r2SCAN+rVV10 run on wurtzite MgTe (101̄0), atoms: as cut, against: CdTe finished: semilocal ionisation energy = 5.25 eV, semilocal electron affinity = 2.12 eV